MEAM (force field) predicts that FeCo$_4$Mn [P6/mmm] (ε_[0001] = -1.2%, uniaxial) has an E(ε) − E(0) of 1.468 meV/atom and a σ$_{uniaxial}$ (tensile > 0) of -3.518 GPa. GGA-PBEsol gives WInO$_4$ [C2/m] a heat of formation of -1.90 eV/atom.